DFT results

| Formula | System | Functional | Remark | O 1s binding energy shift in the initial-state approximation, relative to the O mean in the pristine film [eV] | Initial-state oxygen 1s core-electron binding energy minus that of the same atom without the defect [eV] |
|---|---|---|---|---|---|
| reduced-density amorphous InGaZnO<sub>4</sub> (ρ = 5.53 g cm⁻³) | O atom (bonded to 1 In, 1 Ga and 1 Zn; 3.18 Å from the defect) at an O vacancy holding two H (charge 0; as two H on metals; the missing O was bonded to 3 In and 1 Ga; nearest metals Ga at 1.9 Å, In at 2.3 Å, In at 2.4 Å, In at 2.8 Å and In at 3.6 Å) | r2SCAN meta-GGA | not checked against measurements; a learned potential made the glass; includes a lasting rearrangement of the glass; with the core hole its sign may differ | -0.34 | -0.14 |